DFT results

We ran HSE on ordered Ba0.5Sr0.25Ca0.25Se0.5S0.5 in P2/m and found that its calculated VBM–CBM gap is 2.95 eV. When a (110) slab of ordered Zr0.5Ti0.5Pd in P4/mmm (13.0 Å film) is calculated with r²SCAN, the calculated VBM–CBM gap is 0.00 eV. We ran HSE on CuRu6Ta5 in Immm and found that its calculated VBM–CBM gap is 0.00 eV. When a (100) slab of InO3Ta in C2/m (9.5 Å film) is calculated with DFT-LDA, the calculated VBM–CBM gap is 1.00 eV. When Pb2MgGeSe2S2 in C2 is calculated with rSCAN, the calculated VBM–CBM gap is 0.51 eV. When MgSbSe3 in R-3 is calculated with SCAN+rVV10, the calculated VBM–CBM gap is 1.34 eV. When AlAuLa4Zn2 in C2/m is calculated with r²SCAN, the calculated VBM–CBM gap is 0.00 eV. When a (110) slab of cubic F6GeK2 (11.6 Å film) is calculated with HSE, the calculated VBM–CBM gap is 8.52 eV. We ran HSEsol on a (001) slab of CoFe4 in Fmmm (9.9 Å film) and found that its calculated VBM–CBM gap is 0.00 eV. When a (100) slab of AgAl in P4/nmm (4.3 Å film) is calculated with TASK, the calculated VBM–CBM gap is 0.00 eV. When a (010) slab of Cu2O4SiZn in C2/m (4.2 Å film) is calculated with HSE12, the calculated VBM–CBM gap is 2.02 eV. When Nb2RuTa2 in I4/mmm is calculated with HISS, the calculated VBM–CBM gap is 0.00 eV. We ran r²SCAN+SOC on a (10-10) slab of CuInSc in P-62m (19.0 Å film) and found that its calculated VBM–CBM gap is 0.00 eV. When an atomically thin sheet of Co2MnSe6 in C2/m (1 layer) is calculated with HISS, the calculated VBM–CBM gap is 0.00 eV. We ran HSEsol on Au2BiIn in P-6m2 and found that its calculated VBM–CBM gap is 0.00 eV. When a (001) slab of KNaSe2Zn in C2/c (10.8 Å film) is calculated with HSE12s, the calculated VBM–CBM gap is 2.86 eV. We ran r²SCAN on the (001) surface of MgZn2 in C2/c (12.1 Å film) and found that its calculated VBM–CBM gap is 0.00 eV. Experiment gives bulk MgZn2 (P63/mmc) a band gap of 0 eV (metallic, no gap). When a (100) slab of PtRhScSn in I-4m2 (4.2 Å film) is calculated with DFT-LDA, the calculated VBM–CBM gap is 0.00 eV. We ran rev-vdW-DF2 on GaS in Cmcm and found that its calculated VBM–CBM gap is 1.53 eV. Experimentally, GaS (phase not stated) has a band gap of 2.5 eV (indirect, bulk). We ran r²SCAN+SOC on the (001) surface of SrPtIn in P213 (3.5 Å film) and found that its calculated VBM–CBM gap is 0.00 eV. When a (010) slab of AuBaBi2Pt in P2_1/m (9.8 Å film) is calculated with GGA-PBEsol, the calculated VBM–CBM gap is 0.00 eV. We ran HSE on a (10-11) slab of Ag2Al3 in R-3m (7.6 Å film) and found that its calculated VBM–CBM gap is 0.00 eV. We ran HSE on Ge2Mg3 in P4_32_12 and found that its calculated VBM–CBM gap is 0.00 eV. We ran HISS+SOC on the (100) surface of La2NiAl4Ge2 in I4/mmm (6.3 Å film) and found that its calculated VBM–CBM gap is 0.00 eV.